When WTa₂HfSi₂ in Fmm2 is calculated with DFT-r2SCAN, the cell parameter a is 5.057 angstrom, the b is 8.757 angstrom and the lattice parameter c is 8.734 angstrom.

When the SnAg₄(101) surface in I4/m (10.6 Å film) is calculated with DFT-r2SCAN (remark: doubtful), the vacuum work function is 4.09 eV.

We ran WC on Ca2PdO4 in Fd-3m and found that its electronic density of states near the Fermi level (within about 0.4 eV) is 1.025 states/eV per atom.

We ran DFT-PBEsol on In₂Cu₂Pd₂ZrHf in P4̄m2 and found that its volume per atom is 16.6 Å3/atom.

When a substitutional Au impurity at the Rh site (site 1 of 3) in CuRh₄Sr₂Sb₃ in C222 (1 in 12) is calculated with DFT-r2SCAN (remark: doubtful: it relaxed to a cell whose proportions differ from the given one's by over 8%), the electronic density of states near the Fermi level (within about 0.4 eV) is 0.617 states/eV per atom.

We ran DFT-HSE06 on the GaCo₄Mn₃(100) surface in I4/mmm (9.9 Å film) and found that its calculated energy band gap is 0.00 eV.

As measured, undoped Mg2SiO4 (forsterite, Pnma) has a band gap of 8.8 eV (298 K, approximate value). We ran DFT-HSE06 on a substitutional Ti impurity at the Mg site (site 1 of 3) in wadsleyite (Mg₂SiO₄) in Imma (1 in 8) and found that its calculated largest Eg near the Fermi energy is 3.928 eV, its calculated highest occupied to lowest unoccupied eigenvalue gap is 2.182 eV, its net magnetic moment of the simulation cell (spin only) is 2 Bohr magnetons and its largest atomic spin magnetic moment is 1.406 Bohr magnetons.

We ran DFT-HSE06 on a freestanding sheet of VSe₂ and found that its calculated largest Eg near the Fermi energy is 1.148 eV, its calculated highest occupied to lowest unoccupied eigenvalue gap is 1.148 eV and its largest atomic spin magnetic moment is 1.214 Bohr magnetons.

We ran DFT-HSE06 on Sn substituting for Si in LaScRhSi2 in I-4m2 (1 in 10) and found that its electronic density of states near the Fermi level (within about 0.4 eV) is 0.320 states/eV per atom.

When a substitutional La impurity at the Sr site (4-fold site) in Ag₃Sr₅ in Fmmm (1 in 20) is calculated with DFT-r2SCAN, the cell parameter a is 11.87 angstrom, the b is 11.90 angstrom, the lattice parameter c is 16.12 angstrom, the ⟨dNN⟩ (dopant site, 4-fold coordination) is 3.284 angstrom and the atomic volume change ΔΩ/Ω0 is -0.664 %.

We ran DFT-r2SCAN on Zr2Ir3In2 in R-3m and found that its cell parameter a is 4.609 angstrom and its lattice parameter c is 21.79 angstrom.

When a neutral Ca interstitial in Ag₉Ca₂Sr in C2/m (36-atom cell, from the pure elements) is calculated with DFT-HSE06 (remark: doubtful: it includes the strain energy of another functional's geometry), the formation energy is 2.32 eV.